First-principles data

PET-OMAD-S (machine-learned potential) predicts that GaAl2B2P5 (Imm2) has a cell volume per atom of 16.4 Å³ per atom. PBEsol predicts that Mg2HgZn2Te5 (R3m) has a cell volume per atom of 31.4 Å³ per atom. LDA predicts that TiNbMoGa (Cmm2) has a density of states within about 0.4 eV of the Fermi energy of 0.547 states/eV per atom. WC gives Mg₃BN₃ (magnesium boronitride) (P6₃/mmc, no. 194) a calculated minimum vertical band gap of 1.121 eV. r2SCAN predicts that La₂LiZnSi₂ (P6̄m2, no. 187) (on the lattice of La2CuZnSi2) has a phonon contribution to the basal-plane electrical resistivity at 300 K of 115.9 μΩ·cm, an e-ph resistivity at 300 K (I ∥ c) of 264.4 μΩ·cm, a λ of 0.833 and a mean free path of electrons at 300 K of 1.889 nm. PBEsol predicts that Ca₄AsSe₂Cl (I4/mmm, no. 139) (remark: doubtful) has a mean high-frequency relative permittivity of 6.280 and a n_avg (long-wavelength limit, mean over directions) of 2.506. PBEsol predicts that ZrWCoSi2 (I-4m2) (+3% biaxial strain in the (110) plane, other dimensions held) has a density of states within about 0.2 eV of the Fermi energy of 0.914 states/eV per atom, a spin polarization around the Fermi energy of -29.89 %, a maximum spin magnetic moment on a single atom of 1.008 μB, an E_strained − E_unstrained of 35.41 meV atom⁻¹ and an average in-plane normal stress (+ tensile, − compressive) of 11.71 GPa. MACE-MPA-0 (machine-learned potential) predicts that Na3Ag3Sb2 (R-3m) (-1% uniaxial strain along [0001]) has a cell volume per atom of 26.7 Å³ per atom.